DFT results

GaBNP in P-6m2, #187, carbon replacing nitrogen, on 1 of 9 sublattice sites by RPBE+D3 → total magnetization of the cell 1 μB, largest atomic spin magnetic moment 0.219 μB
ordered Mo<sub>0.5</sub>W<sub>0.5</sub>O<sub>3</sub> in P4mm, #99, neutral vacancy on the oxygen sublattice (next to 1 W), 32-atom simulation cell by GGA-PBEsol (remark: doubtful) → total magnetization of the cell 0.211 μB, largest atomic spin magnetic moment 0.028 μB